When Al2GaInAs2Sb2 in Fmm2 is calculated with r²SCAN+D3(BJ) (remark: doubtful: it includes the strain energy of another functional's geometry), the GaAlAsSb–InAlAsSb mixing energy (Pmm2 endmembers as reference) is -0.836 meV atom⁻¹.